DFT results

| crystal | space group | system | method | remark | result |
|---|---|---|---|---|---|
| Mg4Pd3 | R-3 | neutral H interstitial, 28-atom cell, Pd-rich | r²SCAN+SOC | doubtful: it includes the strain energy of another functional's geometry | E_f 0.04 eV |
| Nb4GaSb2 | I4/mcm, no. 140 | (1 0 1) slab, 4.5-Å-thick slab | GGA-PBEsol | - | computed energy gap 0.00 eV |
| Mg2RuGa3 | R-3m | - | r²SCAN | - | near-Fermi-level density of states (DOS, window half-width ≈ 0.4 eV) 0.377 states/eV per atom |
| SnSb2TeSe3 | P1, no. 1 | - | rev-vdW-DF2 | - | heat of formation -0.30 eV per atom |
| rhombohedral KO3I | - | (11-20) slab, 12.3-Å-thick slab | HSE06@PBE | - | ionization energy 6.81 eV |
| ScRhCuAl | F-43m, no. 216 | (1 1 0) slab, 13.1-Å-thick slab | r²SCAN | - | avg. NN distance rNN 2.614 Å; slab thickness between the outermost nuclei 11.24 Å; minimum interatomic distance 2.521 Å |
| Sc6Ir5Pt | Cmmm, no. 65 | (0 1 0) slab, 6.6-Å-thick slab | mBEEF | - | workfunction 4.33 eV |
| K2MnCl4Br2 | I4/mmm, no. 139 | (1 0 1) slab, 11.3-Å-thick slab | r²SCAN+rVV10 | - | E_vac − E_CBM 5.68 eV |
| TaCo2Ni | I-4m2, no. 119 | (1 0 0) slab, 7.2-Å-thick slab | r²SCAN | doubtful | workfunction 4.48 eV |
| Sr4Pd8BiSb3 | Fmm2 | - | r²SCAN | - | D_calc 7.695 g/cm3; avg. NN distance rNN 2.801 Å; a 9.406 Å; lattice constant b 14.30 Å; lattice constant c 11.40 Å; mean interatomic distance between bismuth and its 6 nearest neighbouring atoms 2.824 Å |
| Fe15Si | Pm-3m, no. 221 | neutral V(Fe) (site 2 of 4), Fe-rich environment, 32 atoms per supercell | GGA-PBEsol | - | E_f 2.30 eV |
| BaMg4Ge3 | P4/mmm | neutral Ge vacancy (8-fold site), 32-atom cell | r²SCAN+SOC | - | near-Fermi-level density of states (DOS, window half-width ≈ 0.4 eV) 0.216 states/eV per atom |